r²SCAN gives ZrMg2C2 (P-3m1) a bulk elastic modulus of 126 GPa.
r2SCAN+rVV10 gives TlAgCdTe2 (I-4m2) an average volume per atom of 29.5 Å3/atom.
r²SCAN gives LaCsCl3 (Pm-3m) a max. atomic moment of 0.11 μB, a μ_0M_s of 0.02 T, an unsigned degree of spin polarisation at EF of 7 % and a lowest energy among non-FM spin configurations, referenced to FM of 2 meV per magnetic atom.
PBEsol, fully quasi-harmonic predicts that GaNaCs2F6 (Fm-3m) has a fully quasi-harmonic average linear thermal expansivity at 300 K using the PBEsol functional of 46.1 10⁻⁶/K.